DFT results

short-circuited Pt/PbTiO3/Pt heterostructure (tetragonal P4mm film, all layers (001)-oriented), 17 cation planes thick, ending in TiO2, fcc Pt strained to fit the film, abrupt single-domain model, with Zr in place of all the outermost cations at its top interface, polarized toward the top interface, planes counted from the interface that the polarization points away from / r2SCAN+rVV10 (remark: not checked against measurements) / average Bader charge of the cations in cation plane 13 2.28 e / average Bader charge of the cations in cation plane 14 1.42 e / average Bader charge of the cations in cation plane 15 2.27 e / average Bader charge of the cations in cation plane 16 1.45 e / average Bader charge of the cations in cation plane 17 2.50 e
short-circuited metal-ferroelectric-metal capacitor of P4mm BaTiO3(001) with RuO2-terminated SrRuO3(001) as the metal, 17 cation planes thick, ending in BaO, at -2% biaxial strain, cubic perovskite SrRuO3 strained to fit the film, abrupt single-domain model, planes counted from the interface that the polarization points away from / r2SCAN+rVV10 (remark: not checked against measurements) / average Bader charge of the cations in cation plane 13 1.56 e / average Bader charge of the cations in cation plane 14 2.29 e / average Bader charge of the cations in cation plane 15 1.56 e / average Bader charge of the cations in cation plane 16 2.28 e / average Bader charge of the cations in cation plane 17 1.56 e
short-circuited metal-ferroelectric-metal capacitor of P4mm PbTiO3(001) with RuO2-terminated SrRuO3(001) as the metal, 25 cation planes thick, ending in PbO, cubic perovskite SrRuO3 strained to fit the film, abrupt single-domain model, planes counted from the interface that the polarization points away from / r2SCAN+rVV10 (remark: not checked against measurements) / average Bader charge of the cations in cation plane 13 1.43 e / average Bader charge of the cations in cation plane 14 2.30 e / average Bader charge of the cations in cation plane 15 1.43 e / average Bader charge of the cations in cation plane 16 2.30 e / average Bader charge of the cations in cation plane 17 1.43 e / average Bader charge of the cations in cation plane 18 2.30 e
short-circuited Ir/BaTiO3/Ir heterostructure (tetragonal P4mm film, all layers (001)-oriented), 17 cation planes thick, ending in BaO, fcc Ir strained to fit the film, abrupt single-domain model, planes counted from the interface that the polarization points away from / r2SCAN+rVV10 (remark: not checked against measurements) / average Bader charge of the cations in cation plane 13 1.57 e / average Bader charge of the cations in cation plane 14 2.28 e / average Bader charge of the cations in cation plane 15 1.57 e / average Bader charge of the cations in cation plane 16 2.26 e / average Bader charge of the cations in cation plane 17 1.54 e